DFT results

## yttrium indium scandium telluride (YInSc2Te2) (P4mm), +0.8% biaxial strain in the (001) plane
r2SCAN meta-GGA results
V/N: 26.8 Å³/atom